[HSE06] Zr4BTe4 (C2/m), Se substituting for Te (4-fold site), 1 in 12: ΔE_sub = -0.76 eV
[LDA] hexagonal tungsten carbide (#187), tungsten-site vanadium, substituted fraction x = 1/18 (remark: doubtful: it includes the strain energy of another functional's geometry): ΔE_sub = 0.23 eV
[MS0] tetragonal Mo₃WTa (#107), point defect Zr_W, substituted fraction x = 1/5 (remark: doubtful: it includes the strain energy of another functional's geometry): ΔE_sub = 0.10 eV
[PET-OMat-S (machine-learned potential)] trigonal Zn₂MgO₃ (#156), point defect Ag_Zn (site 4 of 4), substituted fraction x = 1/16: ΔE_sub = 3.57 eV
[PBEsol] hexagonal Ta₄SrO₁₁ (#182), point defect Hf_Ta (site 2 of 2), substituted fraction x = 1/8: ΔE_sub = 1.05 eV
[HSE06] CsCl-type AlPd, point defect Ni_Pd, substituted fraction x = 1/16: ΔE_sub = 0.80 eV
[r2SCAN+rVV10] Ir5Ge7 (I4mm), Fe substituting for Ir (5-fold site), 1 in 15: ΔE_sub = 1.28 eV
[r²SCAN] tetragonal AgPd₃S₄ (#84), point defect N_S, substituted fraction x = 1/16 (remark: doubtful): ΔE_sub = 3.25 eV
[HSE06] tetragonal zirconium germanate (ZrGeO₄) (#88), point defect Re_Ge, substituted fraction x = 1/8 (remark: doubtful: it includes the strain energy of another functional's geometry): ΔE_sub = 3.03 eV
[MACE-MPA-0 (machine-learned potential)] orthorhombic VMoW₂S₈ (#44), point defect P_S (site 3 of 4), substituted fraction x = 1/16 (remark: doubtful: it includes the strain energy of another functional's geometry): ΔE_sub = 1.42 eV
[LDA] tetragonal Ni₄La₂GeSb₃ (#115), point defect As_Sb (4-fold site), substituted fraction x = 1/12 (remark: doubtful: it includes the strain energy of another functional's geometry): ΔE_sub = -0.67 eV
[r2SCAN+SOC] monoclinic Sn₂CdPbSe₄ (#10), point defect Cl_Se (next to 1 Cd, 2 Pb and 3 Sn), substituted fraction x = 1/16 (remark: doubtful: it includes the strain energy of another functional's geometry): ΔE_sub = -0.29 eV
[r2SCAN+SOC] monoclinic TiW₂HfSi₄ (#6), point defect Al_Si (site 1 of 4), substituted fraction x = 1/16 (remark: doubtful: it includes the strain energy of another functional's geometry): ΔE_sub = 0.58 eV
[MS-B86bl] monoclinic Al₂PdLa₂ (#12), point defect Ga_Al (4-fold site), substituted fraction x = 1/12 (remark: doubtful: it includes the strain energy of another functional's geometry): ΔE_sub = -0.19 eV
[r²SCAN] cubic Mn₂TaSi (#225), point defect Ge_Si, substituted fraction x = 1/8: ΔE_sub = 0.87 eV
[optB88-vdW] BaNiGe (Pnma), Sb substituting for Ge, 1 in 8 (remark: doubtful: it includes the strain energy of another functional's geometry): ΔE_sub = -0.45 eV